Q: What does r²SCAN give for Au incorporated on the Zn sublattice in OZn (q = +1, with off-site relaxation of the gold atom) (remark: sensitive to a small gap between the defect's levels)?
A: The smallest eigenvalue of the on-site force-constant matrix of Au is 5.6 eV/Å², the middle eigenvalue of the on-site force-constant matrix of Au is 9.0 eV/Å² and the on-site IFC of Au (stiffest axis) is 29.8 eV/Å².